Calculated properties

CoPdCaSb2 [P-4m2, no. 115] by PET-OMat-S (machine-learned potential) => highest zone-centre vibration of the computed cell 205.6 cm⁻¹